{"formula": "wz-AlN with a cation-site Y concentration of 16.7%", "case": "(0001) film, +2% epitaxial strain, one Al40Y8N48 SQS supercell, single-domain state", "xc": "r²SCAN+rVV10", "remark": "not checked against measurements", "piezoelectric constant e33 [C/m²]": 2.15, "piezoelectric constant e31 [C/m²]": -0.61, "piezoelectric constant e15 [C/m²]": -0.24, "piezoelectric constant e31,f of a clamped film [C/m²]": -1.54}